Simulation summary

| crystal | symmetry | theory | remark | formation enthalpy [eV atom⁻¹] |
|---|---|---|---|---|
| In₄Ga₂Te₃Se₃ | Cm, No. 8 | DFT (LDA) | doubtful: it includes the strain energy of another functional's geometry | -0.37 |
| Hf₅TiMo₂C₄N₄ | C2, No. 5 | DFT-PBEsol | - | -1.15 |
| MnNi₃TeSe₃ | R3m, No. 160 | hybrid DFT (HSE06) | doubtful: it includes the strain energy of another functional's geometry | -0.06 |
| YScAuAg | F-43m | PET-MAD-S 1.6 (machine-learned potential) | - | -0.58 |
| intermetallic Ta₄Mo₃Ir | Pmmm, No. 47 | r2SCAN+SOC | - | -0.37 |
| Y₃AgPd₂Si₂Ge | Amm2, No. 38 | MS-B86bl | doubtful: it includes the strain energy of another functional's geometry | -0.87 |
| SrLa₄Se₅ (strontium lanthanum selenide) | I4/mmm, No. 139 | hybrid DFT (HSE06) | doubtful: it includes the strain energy of another functional's geometry | -2.20 |
| CuFeCoGe2 | Pmma | hybrid DFT (HSE06) | - | 0.24 |